Simulation summary

crystal & case & functional & remark & base-10 logarithm of the forward reaction rate constant in s⁻¹ at 200 °C & base-10 logarithm of the forward reaction rate constant in s⁻¹ at 300 °C & base-10 logarithm of the forward reaction rate constant in s⁻¹ at 400 °C & log10 of the backward rate constant in site⁻¹ s⁻¹ at 300 °C and unit coverages \\
\hline
reaction Ru(Me-amd)2(CO)* → Ru(Me-amd)(CO)* + Me-amd* on Ru/Si-terminated CsCl-type RuSi(110) & Me-amd: N,N'-dimethylacetamidinate & harmonic transition-state theory on r2SCAN+rVV10//rev-vdW-DF2 & the same calculation in rev-vdW-DF2 missed its lab check on barriers & 6.2 & 7.4 & 8.3 & 3.1 \\